Simulation summary

crystal & space group & case & theory & result \\
\hline
3C-CSi & F$\bar{4}$3m, no. 216 & C$_{Si}$–Al$_{Si}$, 3C polytype, charge 0, spin 1/2, about Cs symmetry, nucleus: C with 1 C at 1.69 Å and 3 Si at 1.92 to 1.93 Å, 2.6 Å from the atom with the most spin & HSE06 hybrid DFT & isotropic ¹³C hyperfine coupling constant 25.1 MHz; b(¹³C) (where A∥ = a + 2b) 6.32 MHz; site spin magnetisation (Voronoi-cell integration) 0.056 electrons; spin-up minus spin-down s occupation in the atom's PAW sphere 0.005 electrons; integrated p spin density inside the atomic PAW sphere 0.034 electrons \\
C & Fd$\bar{3}$m, no. 227 & point defect Ni$_{C}$, charge -2, spin 1, about C3v symmetry, nucleus: C with 4 C at 1.54 to 1.55 Å, 2.96 Å from the atom with the most spin, mean of 3 alike & DD-PBE0 on HSE06 geometries & isotropic ¹³C hyperfine coupling constant 3.37 MHz; b(¹³C) (where A∥ = a + 2b) 0.47 MHz; site spin magnetisation (Voronoi-cell integration) 0.009 electrons \\